Simulation summary

According to LAK on r²SCAN geometries, an In atom (bonded to 5 O; 3.03 Å from the defect) at interstitial H (charge -1; as H on metal; nearest metals Ga at 1.7 Å, Zn at 1.8 Å, Zn at 2.6 Å, In at 3.0 Å and Ga at 3.1 Å) in a-InGaZnO4 obtained at a quenching rate of 270 K ps⁻¹ (remark: such values missed their lab check, which had only other elements; a learned potential made the glass; usually not the lowest form at this charge; the sign means little, as η is near 1) has a ¹¹⁵In C_Q of 216 MHz.
According to HSE06 on r²SCAN geometries, an In atom (bonded to 5 O; to 6 O without the defect; 2.83 Å from the defect) at interstitial H (charge -1; as a hydroxyl; nearest metals Zn at 2.7 Å, In at 2.8 Å, In at 2.8 Å, In at 2.8 Å and Zn at 2.9 Å) in amorphous multicomponent oxide with In, Ga and Zn cations in a mole ratio of 5:1:3 (remark: such values missed their lab check, which had only other elements; a learned potential made the glass; it may ionize in a larger cell; metals trap two of the electrons, and in HSE06 such forms are almost never as stable as charge +1; includes a lasting rearrangement of the glass) has a ¹¹⁵In C_Q of 198 MHz.
At the HSE06 on r²SCAN geometries level, an In atom (bonded to 6 O; to 5 O without the defect; 2.64 Å from the defect) at interstitial H (charge +1; as a hydroxyl; nearest metals In at 2.6 Å, In at 2.6 Å, In at 2.7 Å, Ga at 2.8 Å and Ga at 2.9 Å) in amorphous multicomponent oxide with In, Ga and Zn cations in a mole ratio of 3:1:2 (remark: such values missed their lab check, which had only other elements; a learned potential made the glass) shows a ¹¹⁵In C_Q of 171 MHz.
According to LAK on r²SCAN geometries, an In atom (bonded to 4 O; 2.65 Å from the defect) at an O vacancy (charge 0; the missing O was bonded to 3 In; nearest metals In at 1.7 Å, In at 2.0 Å, In at 2.6 Å, In at 3.8 Å and In at 3.8 Å) in amorphous In2O3 (remark: such values missed their lab check, which had only other elements; a learned potential made the glass; it may ionize in a larger cell) has a ¹¹⁵In C_Q of 392 MHz.
At the r2SCAN meta-GGA level, an In atom (bonded to 5 O; to 6 O without the defect; 2.55 Å from the defect) at interstitial H (charge -1; as a hydroxyl; nearest metals In at 2.6 Å, In at 2.6 Å, In at 2.8 Å, In at 2.9 Å and In at 3.0 Å) in amorphous multicomponent oxide with In, Ga and Zn cations in a mole ratio of 10:1:1 (remark: such values missed their lab check, which had only other elements; a learned potential made the glass; it may ionize in a larger cell; metals trap two of the electrons, and in HSE06 such forms are almost never as stable as charge +1; includes a lasting rearrangement of the glass) shows a ¹¹⁵In C_Q of -140 MHz and an asymmetry ηQ of the quadrupole coupling tensor of 0.53.